DFT results

## Al(CH3)2 on Al/Rh-terminated RhAl(110) with 11.9 preadsorbed F atoms/nm², surface cell area 1.01 nm²
optB88-vdW//rev-vdW-DF2 results
remark: the same calculation in rev-vdW-DF2 missed its lab check on clean surfaces; the surface itself rearranges; the layer rearranges into a lower form than its reference; an adsorbed state may be short-lived; the layer has a lower arrangement that the search missed; may include a further rebuilding of the surface; it binds differently on the clean surface
coverage-induced change in adsorption energy from the clean surface (positive if weaker): -1.50 eV

## Ru(tmm)(CO)3 adsorbed on Al-terminated RuAl(100) precovered with 14.9 Al per nm², 1.61 nm² cell, tmm: trimethylenemethane
rev-vdW-DF2 results
remark: this method missed its lab check on clean surfaces; the surface itself rearranges; an adsorbed state may be short-lived; the layer is metastable; it binds differently on the clean surface
coverage-induced change in adsorption energy from the clean surface (positive if weaker): -0.75 eV

## Ni(dmap)2 adsorbed on Al/Ni-terminated NiAl(110) precovered with 1.8 dmap per nm², 1.64 nm² cell, dmap: 1-dimethylamino-2-propoxide
optB88-vdW//rev-vdW-DF2 results
remark: the same calculation in rev-vdW-DF2 missed its lab check on clean surfaces; the search may have missed a lower arrangement of the layer; the clean surface was searched harder than the layer; it binds differently on the clean surface
coverage-induced change in adsorption energy from the clean surface (positive if weaker): 1.27 eV

## COOH adsorbed on Ru(0001) precovered with 1.9 (MeCp) per nm², 1.59 nm² cell
r2SCAN+rVV10//rev-vdW-DF2 results
remark: the same calculation in rev-vdW-DF2 missed its lab check on clean surfaces; the clean surface's cell may differ in width
coverage-induced change in adsorption energy from the clean surface (positive if weaker): -0.19 eV

## adsorbed MoCl5 on tetragonal MoSi2(112) (Si termination, 5.6 I/nm² preadsorbed), surface cell area 1.24 nm²
optB88-vdW//rev-vdW-DF2 results
remark: the same calculation in rev-vdW-DF2 missed its lab check on clean surfaces; the surface itself rearranges; the layer rearranges into a higher form than its reference, and a lower one may exist; an adsorbed state may be short-lived; the search may have missed a lower arrangement of the layer; it binds differently on the clean surface
coverage-induced change in adsorption energy from the clean surface (positive if weaker): 2.19 eV

## N2H4 on Mo(110) in the presence of preadsorbed acac (2.3 ligands/nm²), 1.75 nm² cell, acac: acetylacetonate
optB88-vdW//rev-vdW-DF2 results
remark: the same calculation in rev-vdW-DF2 missed its lab check on clean surfaces; the layer has a lower arrangement that the search missed; the clean surface's cell may differ in width
coverage-induced change in adsorption energy from the clean surface (positive if weaker): -0.09 eV

## Al(CH3)3 adsorbed on Al-terminated Al3Ti(110) precovered with 8.6 Br per nm², surface cell area 1.4 nm²
RPBE//rev-vdW-DF2 results
remark: the same calculation in rev-vdW-DF2 missed its lab check on clean surfaces; the surface itself rearranges; the layer rearranges into a lower form than its reference; an adsorbed state may be short-lived; it may split as it lands; the layer has a lower arrangement that the search missed; may include a further rebuilding of the surface; it binds differently on the clean surface
coverage-induced change in adsorption energy from the clean surface (positive if weaker): 0.22 eV

## Co(acac)3 adsorbed on Co/Si-terminated CoSi(100) precovered with 1.3 acac per nm², 1.56 nm² cell, acac: acetylacetonate
RPBE//rev-vdW-DF2 results
remark: the same calculation in rev-vdW-DF2 missed its lab check on clean surfaces; it binds differently on the clean surface
coverage-induced change in adsorption energy from the clean surface (positive if weaker): -0.38 eV

## Rh(CH2CHCH2)3 adsorbed on Rh(111) with a precoverage of 3.8 NH nm⁻², surface cell area 1.57 nm²
r2SCAN+rVV10//rev-vdW-DF2 results
remark: the same calculation in rev-vdW-DF2 missed its lab check on clean surfaces; it may split as it lands; the slab's lower magnetic state isn't used
coverage-induced change in adsorption energy from the clean surface (positive if weaker): 0.73 eV

## CH2OH on Cp-precovered Ir(111) (1.9 Cp/nm²), surface cell area 1.61 nm²
r2SCAN+rVV10//rev-vdW-DF2 results
remark: the same calculation in rev-vdW-DF2 missed its lab check on clean surfaces; the layer has a lower arrangement that the search missed; the clean surface's cell may differ in width
coverage-induced change in adsorption energy from the clean surface (positive if weaker): 0.19 eV

## SiH3SiH2SiH2 on Si-precovered (8.9 nm⁻²), Si-terminated Mo3Si(110), surface cell area 1.35 nm²
r2SCAN+rVV10//rev-vdW-DF2 results
remark: the same calculation in rev-vdW-DF2 missed its lab check on clean surfaces; an adsorbate has partly split
coverage-induced change in adsorption energy from the clean surface (positive if weaker): 1.17 eV

## TaCl5 adsorbed on Si-terminated TaSi2(10-12) precovered with 13.8 H per nm², surface cell area 1.53 nm²
r2SCAN+rVV10//rev-vdW-DF2 results
remark: the same calculation in rev-vdW-DF2 missed its lab check on clean surfaces; the clean surface was searched harder than the layer; it binds differently on the clean surface
coverage-induced change in adsorption energy from the clean surface (positive if weaker): 0.85 eV

## Ti(CH3CH(CH3)O)4 adsorbed on Si-terminated C54-TiSi2(111) precovered with 4.4 I per nm², surface cell area 1.82 nm²
RPBE//rev-vdW-DF2 results
remark: the same calculation in rev-vdW-DF2 missed its lab check on clean surfaces; it binds differently on the clean surface
coverage-induced change in adsorption energy from the clean surface (positive if weaker): 0.06 eV

## SiH2I2 adsorbate on delta-Ni2Si(100) indexed with b < a < c, Ni termination, precovered with CH2CHCH2 at 2.9 nm⁻², surface cell area 1.05 nm²
optB88-vdW//rev-vdW-DF2 results
remark: the same calculation in rev-vdW-DF2 missed its lab check on clean surfaces; the layer rearranges into a higher form than its reference, and a lower one may exist; it may split as it lands; an adsorbate has partly split; an adsorbed state may be short-lived
coverage-induced change in adsorption energy from the clean surface (positive if weaker): 1.14 eV

## SiH4 adsorbed on Si-terminated IrSi(011) (axes b < a < c) precovered with 4.4 PF3 per nm², 1.57 nm² cell
rev-vdW-DF2 results
remark: this method missed its lab check on clean surfaces; an adsorbed state may be short-lived
coverage-induced change in adsorption energy from the clean surface (positive if weaker): -0.01 eV

## SiH3N(CH3)2/CoSi2(111) (Si-terminated) with 4.0 Cp/nm² preadsorbed, surface cell area 1.49 nm²
optB88-vdW//rev-vdW-DF2 results
remark: the same calculation in rev-vdW-DF2 missed its lab check on clean surfaces; an adsorbed state may be short-lived; the layer has a lower arrangement that the search missed; the clean surface's cell may differ in width; it binds differently on the clean surface
coverage-induced change in adsorption energy from the clean surface (positive if weaker): 0.34 eV